SrYCuSe2S (space group Cmcm), holes by r²SCAN+SOC => max. power factor/τ (Seebeck magnitude ≥ 100 μV/K, T = 300 K) 6.6 ×10¹⁰ W/(m K² s)